Calculated properties

## orthorhombic AgBa2GeSi2 [Fmmm]
r²SCAN results
bulk resistivity times mean free path along the axis where the product is largest: 218 ×10⁻¹⁶ Ω m²

## NaCl-type ZrAs
r²SCAN results
real part of the dielectric function at 633 nm: 2.8
imaginary part of the dielectric constant at a wavelength of 633 nm: 8.6

## hexagonal AlRe3Sc2 [P6_3/mmc]
r²SCAN results
atomic volume: 17.0 Å3/atom

## Li4Sc3PuS8 [R-3m]
r²SCAN results
me* in the ab plane: 0.66 m₀
electron mass parallel to the c-axis: 1.1 m₀

## triclinic C10H6Te2 [P-1]
r2SCAN with spin–orbit coupling results
valence-band spin splitting: 0.00 meV
linear-in-k valence-band spin-splitting parameter: 0.00 eV Å
conduction-band spin splitting: 0.00 meV
linear spin-splitting coefficient of the conduction band: 0.00 eV Å

## orthorhombic NiYb [Pnma]
r²SCAN results
magnitude of the Yb spin magnetic moment with spin-orbit coupling: 0.17 μB

## monoclinic Sn3Rh4As [Pm]
r²SCAN results
real part of the dielectric function at 633 nm: 4.3
imaginary part of the dielectric constant at a wavelength of 633 nm: 20

## LaZnAs2 [P4/nmm]
r²SCAN results
5d-projected electron count per La site in the occupied bands: 2.2
4f-projected electron count per La site in the occupied bands: 0.2
mean energy of the filled lanthanum 4f states measured from the Fermi level: -2.32 eV
3d-projected electron count per Zn site in the occupied bands: 10
mean energy of the filled zinc 3d states measured from the Fermi level: -8.91 eV
4s-projected electron count per As site in the occupied bands: 1.6

## orthorhombic PtLa5Ge2 [Pbam]
r²SCAN results
remark: metallic, and in good metals electrons carry most of the heat
B/G: 2.05
speed of sound (longitudinal): 3.53 km/s
transverse acoustic velocity: 1.92 km/s
mean sound speed: 2.14 km/s
Debye temperature: 206 K
κL,min: 0.43 W m-1 K-1

## Nb2PdS6 [C2/m]
r2SCAN+rVV10 results
shear modulus μ: 26.7 GPa
Young's modulus (Y): 67.2 GPa
Poisson's ratio (μ): 0.26
ρ: 4.60 g/cm³
bulk modulus: 34.5 GPa
AU: 4.1

## monoclinic Pd3Ba5 [C2/m]
r²SCAN results
plasma energy ħω_p: 1.74 eV
root-mean-square Fermi velocity: 2.59 ×10⁵ m/s
ρ0 × λ: 44.9 ×10⁻¹⁶ Ω m²
minimum plasma energy ħω_p: 1.69 eV
largest intraband plasma frequency: 1.80 eV
resistivity × MFP along the best axis: 42.5 ×10⁻¹⁶ Ω m²

## orthorhombic VLi2F4 [Imma]
r2SCAN+U results
conduction-band effective mass: 0.71 m₀

## hexagonal CuNi4Y [P-6m2]
r²SCAN results
avg. Bader charge (Y): 1.74 e
avg. Bader charge (Ni): -0.36 e
avg. Bader charge (Cu): -0.29 e

## tetragonal Pt2NbTa5 [P-4m2]
r²SCAN results
density of states at the Fermi energy including spin-orbit interaction: 1.03 per eV per atom
SOC-corrected cohesive energy: 7.25 eV/atom

## tetragonal IrRh6Fe [P4/mmm]
r²SCAN results
average volume of iron atoms by Bader partitioning: 10.0 Å3
average volume of rhodium atoms by Bader partitioning: 14.0 Å3
average volume of iridium atoms by Bader partitioning: 15.1 Å3

## LaFe2Ga2B [P4/mmm]
r2SCAN with spin–orbit coupling results
magnetocrystalline anisotropy coefficient: 0.56 MJ/m³
MAE: 0.16 meV per magnetic atom

## YScIn2Te4 [P2/m]
HSE results
calculated VBM–CBM gap: 0.00 eV

## rhombohedral RbSbF6 [R-3]
r²SCAN results
Vzz at the Rb nucleus: 3.01 ×10²¹ V/m²
Rb quadrupolar asymmetry parameter ηQ: 0.00
Rb NQCC (absolute value): 9.72 MHz
max. NQR freq. (Rb): 4.86 MHz
Vzz at the Sb nucleus: -1.79 ×10²¹ V/m²
Sb quadrupolar asymmetry parameter ηQ: 0.00

## Sc3Au4Al2 [C2/m]
r²SCAN results
width of the hyperbolic frequency range: 0.00 eV
average imaginary part of the interband relative permittivity (800–2500 nm): 36

## tetragonal PtIr4La2Ge3 [P-4m2]
r²SCAN results
elastic stiffness C11: 218 GPa
elastic stiffness C12: 120 GPa
elastic stiffness C13: 150 GPa
elastic stiffness C33: 235 GPa
elastic stiffness C44: 39.4 GPa
elastic stiffness C66: 61.3 GPa

## SrGa2Si2O8 [P21/c]
r²SCAN results
hole effective mass at 6° from the c axis: 5.2 m₀
mh* (∥ b): 22 m₀
hole mass 6° off the bc-plane normal: 39 m₀

## orthorhombic KRbTe [Pnma]
r2SCAN+rVV10 results
K NQCC (absolute value): 1.30 MHz
max. NQR freq. (K): 0.690 MHz
Vzz at the Te nucleus: 1.45 ×10²¹ V/m²
Te quadrupolar asymmetry parameter ηQ: 0.10

## tetragonal MgSc2Y [P4/mmm]
r²SCAN results
density of states at the Fermi level: 0.80 per eV per atom

## MgTiW(PO4)3 [Cc]
r2SCAN+U results
band gap pressure coefficient: -7.4 meV/GPa
calculated bandgap volume deformation potential αV: 0.95 eV
calculated volume deformation potential of the minimum direct band gap: 0.88 eV
d ln M/d ln V: 0.12
bulk modulus: 128 GPa